Calculated properties

Q: What does MS-PBEl give for tetragonal TaTiCo2 (P4/mmm) (superlattice with 1/1 periodicity)?
A: The magnetic moment per atom is 0.71 Bohr magnetons per atom.

Q: What does LDA give for cubic Co2GaGe (Fm-3m)?
A: The magnetic moment per atom is 0.28 Bohr magnetons per atom.

Task: estimate the HISS result for an isolated sheet of CrSCl.
Answer: magnetic moment per atom 1.00 Bohr magnetons per atom

Q: What does rev-vdW-DF2 give for monoclinic MnPtSe4 (C2/m)?
A: The magnetic moment per atom is 0.45 Bohr magnetons per atom.